- Mn diffusion along the coincidence interface of Cu(111) with C-terminated 3C-SiC(-1-1-1), 13:9 supercell match, relative rotation 13.9°, with the strain (-1.4% and -1.4%) applied to SiC: r2SCAN (remark: this method missed its lab check; an idealized interface) migration energy of the Mn–vacancy pair on Cu sites along [1̄01] 0.81 eV, migration energy of the Mn–vacancy pair on Cu sites along [12̄1] 0.81 eV
- Mn diffusion along the fcc-Cu (001) Σ5 twist grain boundary: PBEsol (remark: the same calculation in r2SCAN missed its lab check; may depend on the cell's width) migration energy of the Mn–vacancy pair on Cu sites along [1̄30] 0.37 eV, diffusion barrier of the Mn interstitial or interstitialcy along [310] 0.62 eV, diffusion barrier of the Mn interstitial or interstitialcy along [1̄30] 0.63 eV